Computed values

AsSb3Se2Te4 (space group R3m) by rVV10 → softest optical mode frequency at q = 0 (negative if unstable) 17.37 cm^-1
CsInO<sub>4</sub>RbSc (space group No. 10) by PBEsol → softest optical mode frequency at q = 0 (negative if unstable) 58.84 cm^-1, mean high-frequency relative permittivity 4.375, directionally averaged long-wavelength refractive index 2.092
Ga4Te2SeS (space group R3m) by rVV10 → softest optical mode frequency at q = 0 (negative if unstable) 19.99 cm^-1
ordered Zn<sub>0.5</sub>Cd<sub>0.5</sub>Se (space group No. 123) by PBEsol → softest optical mode frequency at q = 0 (negative if unstable) -41.74 cm^-1
GeMg<sub>2</sub>O<sub>4</sub> (space group No. 227), pressure: 9 GPa by rigid-ion Morse (force field) → softest optical mode frequency at q = 0 (negative if unstable) 205.1 cm^-1
PtRh (space group P-6m2) by PBEsol → softest optical mode frequency at q = 0 (negative if unstable) 93.66 cm^-1, basal-plane ρ<sub>e</sub>-ph at 300 K 16.14 uOhm cm, phonon-limited electrical resistivity ρ<sub>c</sub> at 300 K 14.04 uOhm cm, EPC constant λ 0.709, electron mean free path λ (300 K) 3.026 nm
As<sub>3</sub>Be<sub>2</sub>PSn<sub>2</sub> (space group No. 5), biaxial ε<sub>∥</sub> = -1.5%, (001) plane by PET-OMAD-S (machine-learned potential) → softest optical mode frequency at q = 0 (negative if unstable) 76.76 cm^-1
Bi<sub>2</sub>IrLiO<sub>6</sub> (space group No. 146), biaxial ε<sub>∥</sub> = -1.2%, (11-20) plane by PET-OMat-S (machine-learned potential) → softest optical mode frequency at q = 0 (negative if unstable) 92.00 cm^-1
FeGaMnNi (space group No. 216) by MACE-MPA-0 (machine-learned potential) → softest optical mode frequency at q = 0 (negative if unstable) 206.3 cm^-1
Lu2In2S (space group R-3m) by r²SCAN → softest optical mode frequency at q = 0 (negative if unstable) 50.37 cm^-1
CaClNSr (space group No. 166) by PET-OMAD-S+D3(BJ) (machine-learned potential) → softest optical mode frequency at q = 0 (negative if unstable) 59.59 cm^-1
NSe2O (space group P-1) by PET-OMat-S+D3(BJ) (machine-learned potential) → softest optical mode frequency at q = 0 (negative if unstable) 35.62 cm^-1
MgY<sub>5</sub> (space group No. 187) by HSE06 → softest optical mode frequency at q = 0 (negative if unstable) 36.09 cm^-1
AlAs<sub>2</sub>B (space group No. 25) by PBEsol → softest optical mode frequency at q = 0 (negative if unstable) 64.21 cm^-1
AgCu2VSe4 (space group P-42m) by PBEsol → softest optical mode frequency at q = 0 (negative if unstable) 58.80 cm^-1
Pd<sub>2</sub>Ti (space group No. 139), +1% uniaxial strain parallel to [100] by PET-OMAD-S (machine-learned potential) → softest optical mode frequency at q = 0 (negative if unstable) 139.4 cm^-1